Simulation summary

1. crystal of GaAs with zinc doping of 10^19.6 per cm³, thermally annealed at 475 °C following 475 °C growth at anion share 0.7 under hydrogen at 10^−1 bar: r2SCAN decimal logarithm of the hole number density per cubic centimetre 19.60, acceptor energy level 0.0222 eV, common logarithm of the compensating charge per cubic centimetre 12.12, supersaturation Δμ -0.263 eV
2. ZnNiF6 (P42nm, tetragonal): r2SCAN+rVV10 atomic volume 11.2 Å3/atom
3. demicheleite-(I) (BiSI) (Pnma, orthorhombic): r2SCAN+rVV10 density 6.60 g/cc, formation energy with respect to competing phases -21 meV/atom, cohesive energy per atom 2.86 eV per atom [measured: density 6.75 g/cm³ (paraelectric phase I, X-ray density)]
4. RbDyO2 (R-3m), N on O's site: r2SCAN defect electron-phonon coupling strength (Huang-Rhys S) 22.5, full width at half maximum (FWHM) of the emission band at room temperature 0.56 eV
5. K2SnTeO6 (R3, rhombohedral): r2SCAN hole self-trapping energy 1.03 eV, STH level depth 2.64 eV
6. TaW (P4/nmm), (101) surface: PBE surface energy σ 3.19 J m-2
7. Nd4CdS5F4 (P4/nmm, tetragonal): r2SCANh density 5.99 g/cc
8. PbF2 (Fm-3m, cubic): HSE06 calculated energy gap 5.73 eV [measured: band gap 5.0 eV (CaF2 type, approximate)]
9. NaW2P3 (P63/mmc): PBE atomic volume 16.8 Å3/atom
10. Li3YI6 (C2/m, monoclinic), Te replacing I (Te_{I}): the study of a defect (r2SCAN+rVV10, against HSE06's band edges) formation energy of the defect with the Fermi level at mid-gap, under growth conditions that favour it 1.02 eV, photon energy at the emission maximum 1.72 eV, classical capture barrier height in the configuration coordinate diagram 0.99 eV
11. H–Si–O–Si–CH3 dimers at +1% strain: PBE strain and steric energy 0.20 eV per dimer, ionisation energy I 4.37 eV
12. TmPdIn (P-62m, hexagonal), H interstitial (H_{i}): r2SCAN (remark: 4f moments left out) H–host binding energy for a single guest atom 0.38 eV, partial atomic volume of a single added H atom 3.9 Å³, change in the cell's net magnetic moment due to a single hydrogen interstitial 0.00 Bohr magnetons